{"compound": "Ce7Ni3", "space_group": "P6_3mc, No. 186", "method": "r²SCAN", "largest local spin moment inside an integration sphere [Bohr magnetons]": 0.90, "average spin splitting in the highest 1 eV of occupied states [eV]": 0.012, "average spin splitting in the lowest 1 eV of unoccupied states [eV]": 0.005, "maximum spin polarisation of the current [%]": 0.0}